{"compound": "baddeleyite-type HfO₂", "system": "Heᵢ defect, in the energetically most favorable arrangement on its migration route", "method": "DFT-PBEsol", "remark": "not checked against measurements", "lowest principal value of the elastic dipole (positive if it expands the crystal) (charge 0) [eV]": 2.3, "middle principal value of the elastic dipole (positive if it expands the crystal) (charge 0) [eV]": 3.2, "highest principal value of the elastic dipole (positive if it expands the crystal) (charge 0) [eV]": 4.7}
{"compound": "two-atom system of uncharged Nb and Xe in free space", "system": "lowest-lying electronic state obtained", "method": "scalar-relativistic r2SCAN", "highest occupied orbital energy (0.35 Å apart) [eV]": -4.25, "highest occupied orbital energy (0.4 Å apart) [eV]": -3.76, "highest occupied orbital energy (0.45 Å apart) [eV]": -3.93, "highest occupied orbital energy (0.5 Å apart) [eV]": -4.08, "highest occupied orbital energy (0.6 Å apart) [eV]": -3.71, "highest occupied orbital energy (0.7 Å apart) [eV]": -2.72}